YCuP(110) surface (I4₁md), t_film = 6.9 Å
functional: r2SCAN meta-GGA
WF: 3.36 eV

BaAg3Sb2 (C2/m), (110) surface, 4.4 Å film
functional: DFT (PBEsol)
WF: 3.34 eV

Ge₂Si₂C(010) surface (Cm), t_film = 5.4 Å
functional: r²SCAN+rVV10
WF: 5.22 eV

IrCo₂Pt(112̄0) surface (R3̄m), t_film = 13.2 Å
functional: DFT (PBEsol)
WF: 4.84 eV

Fe₃Al₂(010) surface (Fdd2), t_film = 9.2 Å
functional: HISS
remark: doubtful
WF: 4.33 eV

Ta₂Nb₂CrN₅(110) surface (I4mm), t_film = 8.6 Å
functional: r²SCAN+rVV10
remark: not the ground state
WF: 3.12 eV

NbAu (P4/mmm), (110) surface, 6.0 Å film
functional: DFT (PBEsol)
WF: 4.37 eV

ordered CoGa₀.₈Al₀.₂(110) surface (P4/mmm), t_film = 8.0 Å
functional: HSE06 hybrid DFT
WF: 4.77 eV

Zr₂Co₂Sn(100) surface (P4/mbm), t_film = 7.1 Å
functional: MGGAC
WF: 3.65 eV

Ti2SnN (R3m), (11-20) surface, 7.7 Å film
functional: r2SCAN meta-GGA
WF: 3.65 eV

Nb₂VMo(110) surface (Fm3̄m), t_film = 8.9 Å
functional: GAM
WF: 4.35 eV

CoNi₂Se₄(010) surface (C2/m), t_film = 7.2 Å
functional: DFT (PBEsol)
WF: 5.00 eV

GePbC(112̄0) surface (P3̄m1), t_film = 5.8 Å
functional: DFT-LDA
WF: 4.83 eV

YIrGa (Pnma), (001) surface, 7.7 Å film
functional: r2SCAN meta-GGA
WF: 2.92 eV

AgAl7 (R-3m), (11-20) surface, 4.3 Å film
functional: r2SCAN meta-GGA
WF: 4.26 eV

Mg₈Au₃Sn₂(110) surface (Cmmm), t_film = 7.6 Å
functional: DFT (PBEsol)
WF: 3.74 eV